Computed values

1. a-HfO2 (6.7 OH/nm²), HfCl4 adsorbed on a full inhibitor layer of octylphosphonic acid (bound by OctPO3H2 + OH* → PC8H17O3* + H* + H2O; 5.0 per nm²), 1.19 nm² cell: HSE06-D3(BJ)//r2SCAN+rVV10 (remark: not checked against measurements; one patch of a glass that a learned potential made; the reference layer relaxed to a lower form) molecular ΔE_ads (negative for binding) -0.42 eV
2. bare W(110), HfI4 adsorbed on a full inhibitor layer of butanethiol (bound by BuSH → C4H9S* + ½ H2; 6.1 per nm²), less one molecule per cell,, 1.48 nm² cell, gas at 10 Pa: transition-state theory on optB88-vdW//r2SCAN+rVV10 (remark: not checked against measurements; the reference layer relaxed to a lower form; with estimated vibrations) log₁₀ of the equilibrium fractional surface coverage of the undissociated molecule at 250 °C, reactions excluded -7.9
3. TiN(111), with a full layer of O in the places of the next N, and H on one O in three, carrying the product of O-H* + Ru(EtCp)2 → O-Ru(EtCp)* + EtCpH, reaction Ru(EtCp)* + H2 → RuH* + EtCpH, 0.93 nm² cell: r2SCAN+rVV10 (remark: not checked against measurements; a lower path may exist; a structure isn't fully relaxed; its electronic state is in doubt; the precursor's own reaction is doubtful) E_TS relative to the separated reactants 1.10 eV
4. bare Cu(111), reaction HfCl4 → HfCl3* + Cl* at a full inhibitor layer of diethyl disulfide (bound by Et2S2 → 2 C2H5S*; 2.7 per nm²), less one molecule per cell,, 1.48 nm² cell, gas at 10 Pa: transition-state theory on rev-vdW-DF2//r2SCAN+rVV10 (remark: not checked against measurements; the inhibitors move aside, over an unknown barrier; the product can fall back, so it assumes a further step that takes 1 s; the reference layer relaxed to a lower form; with estimated vibrations) log₁₀ of the net reaction rate per surface site (s⁻¹) at 150 °C, side reactions ignored -0.4, log₁₀ of the net reaction rate per surface site (s⁻¹) at 250 °C, side reactions ignored -0.2, log₁₀ of the net reaction rate per surface site (s⁻¹) at 350 °C, side reactions ignored -0.9
5. amorphous SiO2 with a methylated surface, used as a model of SiOCH, having 2.8 Si-CH3 and 1.4 OH per square nanometer, reaction O-H* + Cu(dmap)2 → O-Cu(dmap)* + Hdmap (Cu(dmap)2 = bis(1-dimethylamino-2-propoxo)copper), 1.45 nm² cell: r2SCAN+rVV10 (remark: one patch of a glass that a learned potential made; the slab may have a lower form) q_Bader of the reacting H atom at the transition state 0.63 e, q_Bader of the reacting Cu atom at the transition state 1.10 e, q_Bader of the reacting N atom at the transition state -1.03 e
6. bare Ru(0001) slab, RuO4 adsorbed on a full inhibitor layer of butyltrihydroxysilane (bound by Si(nBu)(OH)3 → SiC4H11O3* + ½ H2; 5.1 per nm²), less one molecule per cell,, 1.57 nm² cell: transition-state theory on r2SCAN+rVV10 (remark: not checked against measurements; the adsorbed precursor is ionized, so this holds only at about one per cell; the reference layer relaxed to a lower form; with estimated vibrations) Arrhenius activation energy of molecular desorption at 250 °C 1.16 eV, log₁₀ of the Arrhenius prefactor for desorption of the intact molecule, in s⁻¹, at 250 °C 15.4, log10(k_des/s⁻¹) for molecular desorption at 150 °C 1.5, log10(k_des/s⁻¹) for molecular desorption at 250 °C 4.2, log10(k_des/s⁻¹) for molecular desorption at 350 °C 6.0